* orthorhombic hafnium oxide (Pca21, #29), (Sc_Hf–Ta_Hf) defect complex, charge -1, spin 1/2, about C1 symmetry: PBEsol on HSE06 geometries (remark: the electron may be partly the host's own) N↑ − N↓ summed over all Hf atoms 0.13 electrons, N↑ − N↓ summed over all O atoms 0.27 electrons, N↑ − N↓ summed over all Sc atoms 0.00 electrons, N↑ − N↓ summed over all Ta atoms 0.60 electrons
* α-cristobalite SiO2(101) with 4.9 single silanols per nm², reaction O-H* + O-Sn(NMe2)3* → (O)2Sn(NMe2)2* + HNMe2 (later ligand exchange; following O-H* + Sn(NMe2)4 → O-Sn(NMe2)3* + HNMe2; the grafted Sn is bonded to one O of the surface), 1.63 nm² cell: HSE06-D3(BJ)//r2SCAN+rVV10 with a ωB97M-V cluster correction (remark: not checked against measurements) E(separated products) − E(initial state) -0.07 eV, reaction energy with the products still adsorbed -0.27 eV, desorption energy E_des of the gaseous product 0.21 eV
* Rh (Fm-3m), Ru-O pair (Ru on Rh's site and interstitial O), 108-site supercell: PBEsol on rescaled r2SCAN geometries (remark: not checked against measurements) E_bind for the most energetically favourable geometry found (positive if bound) 0.139 eV
* ferroelectric o-phase (Pca21) HfO2 (111) layer between two grounded Ru (0001) contacts, 6 cation planes thick, hcp Ru strained to fit the film, abrupt single-domain model, polarization counted from cubic fluorite, with 1/2 H added for each outermost cation at its top interface, polarized toward the top interface, planes counted from the interface that the polarization points away from: r2SCAN+rVV10 (remark: not checked against measurements) out-of-plane polar offset Δz(cation–anion) at cation plane 1 0.15 angstrom, out-of-plane polar offset Δz(cation–anion) at cation plane 2 0.18 angstrom, out-of-plane polar offset Δz(cation–anion) at cation plane 3 0.17 angstrom, out-of-plane polar offset Δz(cation–anion) at cation plane 4 0.18 angstrom, out-of-plane polar offset Δz(cation–anion) at cation plane 5 0.17 angstrom, out-of-plane polar offset Δz(cation–anion) at cation plane 6 0.21 angstrom
* Si(111), with one OH on each top Si atom, ordered monolayer of the aminosilane C14H16F17NSi (O-H* + R-SiMe2(NMe2) → O-SiMe2R* + HNMe2, R = 1H,1H,2H,2H-perfluorodecyl), 3.13 molecules per nm², 2 per cell: BEEF-vdW on rev-vdW-DF2 geometries (remark: not checked against measurements) energy change per molecule on reaction of the gas with the uncoated surface (negative if energy is released) -0.93 eV
* the reaction Al(CH3)3F* + WOF3* → Al(CH3)2F* + WO(CH3)F3* on W(110): r2SCAN+rVV10//rev-vdW-DF2 (remark: the same calculation in rev-vdW-DF2 missed its lab check; a pose with a barely broken bond is lower; a lower path, on which other bonds change too, may exist; further bonds break past the saddle) barrier height from the separately adsorbed reactants 1.60 eV
* 3C-silicon carbide (F-43m, #216), point defect Cr_i, charge +1, 5 unpaired electrons, no free-carrier scattering, 1e20 defects/cm³: r2SCAN + T-matrix and Boltzmann transport (remark: this method missed its lab check on dopants that give free carriers; the defect's scattering is probably a little low; leaves out scattering by the defect's spin or reorientation; may not be converged in the phonon mesh) κ_lat at 300 K with defect-induced IFC changes alone (defect mass set to zero) 306 W/m·K
* Ba-doped tetragonal (P42/nmc) Hf0.5Zr0.5O2 with Ba on 6.25% of cation sites and compensating vacancies on 3.12% of O sites, clamped to the polar phase's (001) plane at 0% biaxial strain, in its own lowest orientation, one quasi-random Hf15Zr15Ba2O62 cell: HSE06 on r2SCAN+rVV10 geometries (remark: the same calculation in r2SCAN+rVV10 missed its lab check; the tetragonal cell is distorted, and is tetragonal only on average) ΔE vs. polar Pca21 film 8.9 meV per formula unit
* MoOF4* → MoOF3* + F* on Mo(110) already carrying 7.1 × 10¹⁴ CH3/cm², 1.12 nm² cell: r2SCAN+rVV10//rev-vdW-DF2 (remark: the same calculation in rev-vdW-DF2 missed its lab check on clean surfaces' barriers; the layer rearranges into a higher form than its reference, and a lower one may exist; the barrier may be too high, as the path starts above the reactants' lowest state) barrier height from the adsorbed reactant to the transition state 0.41 eV
* adsorbed N2H4 on Ir(100): optB88-vdW//rev-vdW-DF2 (remark: the same calculation in rev-vdW-DF2 missed its lab check on binding energies) G_ads (harmonic), 10 Pa, 200 °C -0.57 eV, G_ads (harmonic), 10 Pa, 300 °C -0.31 eV, G_ads (harmonic), 10 Pa, 400 °C -0.05 eV
* Ti3SiC2 (P63/mmc), Mn migration by the vacancy mechanism, on Si's site, paired with a vacancy of Si: r2SCAN (remark: this method missed its lab check; diffusion in real samples may be far faster) Q with thermal equilibrium vacancies (relative to bulk Si) 2.83 eV
* InGaZnO4, recoiling O atom, layered, Ga/Zn-ordered structure, axes b < a < c, bonded to 2 Ga and 2 Zn, 182-atom cell at 0 K, kicked about 3° off the line of one of its bonds, away from that neighbour, 62° from pointing at a bonded neighbour, 102° from the c axis, on a line that passes 1.0 Å from the O atom 4.2 Å ahead, one trajectory after a recoil of 15.7 eV: r2SCAN molecular dynamics (remark: may be off, as a trajectory didn't conserve energy well) displacement of the primary knock-on atom from its lattice site at 313.59 fs 3.55 angstrom, displacement of the primary knock-on atom from its lattice site at 467.34 fs 3.83 angstrom
* SiH2Cl2* → SiHCl2* + H* over RuSi(110) in the CsCl structure type, Ru/Si-terminated, carrying 6.2 CO/nm², 0.97 nm² cell: rev-vdW-DF2 (remark: not checked against measurements) reaction energy E_rxn, non-interacting separate adsorbates -0.30 eV
* amorphous oxide of Ga and Zn in the atomic ratio 2:1, O atom (bonded to 2 Ga and 1 Zn; to 1 Ga and 2 Zn without the defect; 1.83 Å from the defect) at an O vacancy holding one H (charge -1; as H on metal; the missing O was bonded to 2 Ga and 1 Zn; nearest metals Zn at 1.8 Å, Ga at 1.8 Å, Ga at 2.4 Å, Ga at 3.0 Å and Ga at 3.2 Å): LAK on r2SCAN geometries (remark: such values missed their lab check; a learned potential made the glass; it may ionize in a larger cell; metals trap two of the electrons) ¹⁷O QCC (C_Q) 3.06 MHz
* amorphous In-Ga-Zn-O (In:Ga:Zn = 10:1:1), In atom (with a share of the trapped electrons; neighbours O at 2.05, 2.23, 2.28, 2.41 and 2.53 Å; nearest metal In at 2.75 Å; 2.81 Å from the defect) at an O vacancy holding one H (charge -1; as H on metal; the missing O was bonded to 4 In; nearest metals In at 2.0 Å, In at 2.4 Å, Zn at 2.6 Å, In at 2.8 Å and In at 2.8 Å): LAK on r2SCAN geometries (remark: such values missed their lab check, which had only other elements; a learned potential made the glass; it may ionize in a larger cell; metals trap two of the electrons, and in HSE06 such forms are almost never as stable as charge +1; includes a lasting rearrangement of the glass) C_Q (e²qQ/h) of ¹¹⁵In -435 MHz, asymmetry parameter η of the electric field gradient tensor 0.20
* tetragonal perovskite barium titanate, point defect Pb_Ti, with the pure elements as reservoirs: HSE06 (remark: the perfect host is probably unstable at 0 K; a hybrid suits this metal reservoir poorly; not checked against measurements) formation energy with the Fermi level at midgap 7.95 eV, ground-state defect charge for E_F − E_V = E_g/2 0.00 e, defect formation energy at the valence band maximum (q = 0) 7.95 eV, defect formation energy at the valence band maximum (q = -2) 12.93 eV
* hydroxylated α-Al2O3(0001) surface with 15.3 bridging OH groups per nm², band of the symmetric C-H stretch of CH3 bonded to O (2 modes per cell) at the reacting site after the step O-H* + SiPh(OMe)3 → O-SiPh(OMe)2* + MeOH, 1.4 nm² cell: rev-vdW-DF2 (remark: the product may have lower forms) mean length of the bonds involved in the stretch 1.104 angstrom
* monoclinic Ga2O3, Tc on Ga's site, charge +1, spin 3/2, on the Ga site with 6 O at a mean 2.00 Å, about Cs symmetry, nucleus: Ga with 4 O at 1.82 to 1.86 Å, 3.38 Å from the atom with the most spin, mean of 2 alike, the higher in isotropic coupling's size of 2 such: r2SCAN on HSE06 geometries C_Q(⁶⁹Ga) 16.7 MHz, atomic spin population (Voronoi partitioning) 0.007 electrons
* aqueous-phase reaction of NH2O⁻ with SiF3-SiH3 (Si cluster model) that breaks the Si-Si bond, 3 further explicit waters, etchant at 1 mol/L, associative path: ωB97M-V/SMD//B3LYP-D4 (remark: this method missed its lab check) electronic energy of the fourth transition state relative to the separated reactants (Si-O forms) -122.0 kJ/mol, E_rel of intermediate 4 (adduct, electronic energy, zero at isolated reactants) -140.5 kJ/mol, electronic energy of the fifth transition state relative to the separated reactants (Si-Si breaks) -104.6 kJ/mol, electronic energy of the fifth intermediate relative to the separated reactants (with the bond broken and a new group on the center) -123.8 kJ/mol, electronic energy of the sixth transition state relative to the separated reactants (H transfer) -110.8 kJ/mol, electronic energy of the post-reactive complex measured from the reactants at infinite separation -241.7 kJ/mol
* amorphous In-Ga-Zn-O (In:Ga:Zn = 1:1:2), Ga atom (bonded to 4 O; 3.43 Å from the defect) at an O vacancy (charge +2; the missing O was bonded to 4 In; nearest metals In at 2.3 Å, In at 2.4 Å, In at 2.4 Å, Zn at 2.8 Å and In at 3.3 Å): r2SCAN (remark: not checked against measurements; a learned potential made the glass; includes a lasting rearrangement of the glass; without the cell's charged background, about 0.2 eV higher per unit of positive charge; with the core hole its sign may differ) initial-state Ga 1s binding energy relative to the average for gallium in the defect-free film -0.07 eV, defect-induced initial-state shift in the Ga 1s binding energy of the same atom 0.11 eV
* CoSi2 (Fm-3m), free-standing 1.13 nm thick (110) film, 6 atomic layers, with 5 N atoms/nm² adsorbed in an ordered layer on the top face, 300 K, current along [1-10], by projection on atomic spheres: r2SCAN (remark: the adsorbed layer is unstable against desorbing as molecules) fraction of the ballistic conductance carried by the adsorbed N atoms 3.4 %, relative contribution of atomic layer 1 from the top (cobalt and silicon) to the ballistic conductance 18.7 %, relative contribution of atomic layer 2 from the top (cobalt and silicon) to the ballistic conductance 17.7 %, relative contribution of atomic layer 3 from the top (cobalt and silicon) to the ballistic conductance 12.2 %, relative contribution of atomic layer 4 from the top (cobalt and silicon) to the ballistic conductance 12.6 %, relative contribution of atomic layer 5 from the top (cobalt and silicon) to the ballistic conductance 13.7 %
* gas-phase ligand exchange between AlH(CH3)2 and BBr3 to form AlH(CH3)Br and BBr2CH3: CCSD(T)//ωB97X-D3(BJ) (remark: not checked against measurements; its basis overbinds saddles with such heavy atoms, so the barrier is probably too low) ΔH‡(298 K) relative to separated reactants on the singlet surface 4.5 kJ/mol
* amorphous oxide of Ga and Zn in the atomic ratio 1:2, Zn atom (bonded to 4 O; 2.58 Å from the defect) at interstitial H (charge -1; as H on metal; nearest metals Zn at 1.7 Å, Zn at 1.8 Å, Zn at 1.9 Å, Zn at 2.6 Å and Zn at 3.3 Å): r2SCAN (remark: not checked against measurements; a learned potential made the glass; usually not the lowest form at this charge; without the cell's charged background, about 0.2 eV higher per unit of positive charge; with the core hole its sign may differ) initial-state Zn 1s binding energy relative to the average for zinc in the defect-free film 0.07 eV, defect-induced initial-state shift in the Zn 1s binding energy of the same atom -0.06 eV
* clean (10-10) surface of AlN, N atom (bonded to 2 H and N, and to Al of the surface; donating an H bond to N; one of 2 alike) of intact adsorbed N2H4, coverage 1.08 per nm²: HSE06 ΔSCF on r2SCAN+rVV10 geometries (remark: its lab check passed, but had no case like this) BE(N 1s) relative to E_vac of the surface prior to adsorption (single-line experimental calibration) 406.64 eV, N 1s relative binding energy (substrate line set to zero) 5.51 eV